Computed values

Pr2MnN2Cl2 (space group I4/mmm) by MACE-MPA-0 (machine-learned potential) => lowest optical phonon at the zone centre (negative if imaginary) 78.64 cm⁻¹